CuMg15 (space group P-6m2) was studied in DFT (r2SCAN), where its cell volume per atom equals 21.5 Å3/atom.
In3OCl7 (space group P3m1) was studied in r2SCAN+rVV10, where its cell volume per atom equals 23.8 Å3/atom.